Calculated properties

Compound  Case  Functional  Remark  Incorporation energy of the added O relative to O<sub>2</sub> at 0 K, uncorrected [eV]
MFM capacitor at V = 0 (film: Pca21 Hf<sub>0.5</sub>Zr<sub>0.5</sub>O<sub>2</sub> (001), both electrodes: TiN (111) with Ti termination)  8 cation planes thick, ordered alloy, rock-salt TiN strained to fit the film, abrupt single-domain model, polarization counted from cubic fluorite, polarized from bottom to top, with one added O atom between cation planes 7 and 8 from the bottom, one per 79 Å², neutral cell  PBEsol with a finer k-mesh on r2SCAN+rVV10 geometries  not checked against measurements; the added atom left the layer that it was put in; the film became distorted at an interface  -4.34